First-principles data

At the HSE level, Cd₆S₅Te (R3) shows a theoretical electronic band gap of 1.88 eV.
At the optB86b-vdW level, C15 PuNi2 (Fd-3m) shows a theoretical electronic band gap of 0.00 eV.
According to DSH, MgZnBiSbN₄ (Pc) has a theoretical electronic band gap of 1.73 eV.
At the BEEF-vdW level, HgZnSe₂ (Cm) (uniaxial strain ε = +1.5% along [11-20]) (remark: doubtful: the gap is so narrow that the bands may be crossed or inverted) shows a theoretical electronic band gap of 0.02 eV.
According to B3LYP, SnTiBr6 (Fm-3m) has a theoretical electronic band gap of 2.49 eV.
According to r2SCAN+SOC, Hf₂Zr₂C₃O (R-3m) (under an applied pressure of 15 GPa) has a theoretical electronic band gap of 0.00 eV.
At the LAK level, Ni₂RuTaO₆ (R3) shows a theoretical electronic band gap of 0.00 eV.
At the GGA-PBEsol level, Cs4PtO4 (C2/m) (-1.5% biaxial strain in the (001) plane) shows a theoretical electronic band gap of 0.00 eV.
According to ωB97X, Al₄SnGeTe₂ (I-4) has a theoretical electronic band gap of 5.49 eV.
At the GW (G0W0@HSE06) level, antifluorite Rb2O (Fm-3m) (at 0.5 GPa) shows a theoretical electronic band gap of 3.30 eV.
According to GGA-PBEsol, CuCd2GaS4 (I-42m) (-1% uniaxial strain along [001]) has a theoretical electronic band gap of 0.59 eV.
According to GGA-PBEsol, SrCd3Ga2 (P6/mmm) has a theoretical electronic band gap of 0.00 eV.